Calculated properties

Compound & Space group & Case & Theory & Phonon ⟨Γ/ω⟩ at 300 K (HSE06, BTE, modified mass for one element) [%] & Relative coherence contribution to the lattice thermal conductivity at 300 K (BTE, HSE06, mass of one element modified) [%] & HSE06-BTE ratio of four-phonon to total scattering for heat-conducting modes at T = 300 K, with the mass of one atomic species altered [%] & MFP above which phonons carry half of the heat at 300 K (HSE06 Boltzmann transport, mass of one element altered) [nm] \\
\hline
T′-lanthanum copper oxide & I4/mmm, no. 139 & temperature: 300, mass of: La, mass: 75.0 & Boltzmann equation in the hybrid HSE06, with La's mass set to 75 & 2.40 & 4.19 & 7.1 & 18.6 \\
MnPtO$_4$ & P2/m, no. 10 & temperature: 300, mass of: Pt, mass: 55.0 & Boltzmann equation in the hybrid HSE06, with Pt's mass set to 55 & 0.84 & 0.58 & 20.7 & 66.4 \\